Q: What does PBEsol on r²SCAN geometries give for B substituted at the W position in non-crystalline WSi2 (avg. over sites) (remark: not checked against measurements; a learned potential made the glass; sites were chosen for an easy hop of the host's atom)?
A: The migration barrier into a neighboring W vacancy is 1.06 eV.

Task: estimate the PBEsol on r²SCAN geometries result for Ti on W's site in amorphous W50Si20N30 (mean over sites) (remark: not checked against measurements; a learned potential made the glass; some hops don't start from their lowest state; some hops end in hardly any well; sites were chosen for an easy hop of the host's atom).
Answer: migration barrier into a neighboring W vacancy 1.10 eV

Task: estimate the RPBE on r²SCAN geometries result for Ga substituted at the W position in non-crystalline W4N (avg. over sites) (remark: not checked against measurements; a learned potential made the glass; some hops end in hardly any well; sites were chosen for an easy hop of the host's atom).
Answer: migration barrier into a neighboring W vacancy 0.33 eV and vacancy-hop activation energy relative to W self-diffusion (migration barrier difference minus binding energy) -0.74 eV